DFT results

HSE06 on r2SCAN geometries predicts that an O atom (bonded to 1 In and 2 Ga; 3.17 Å from the defect) at interstitial H (charge +1; as a hydroxyl; nearest metals Ga at 2.5 Å, Ga at 2.7 Å, In at 2.8 Å, Ga at 3.3 Å and Ga at 3.9 Å) in InGaZnO4 in a low-density amorphous state at 4.75 g/cm³ (remark: such values missed their lab check; a learned potential made the glass; includes a lasting rearrangement of the glass) has a ¹⁷O quadrupole coupling C_Q (eQV_zz/h) of 5.84 MHz.